Simulation summary

formula, method, calculated smallest direct gap [eV]
cubic KCdF3, GW (G₀W₀@PBE), 8.018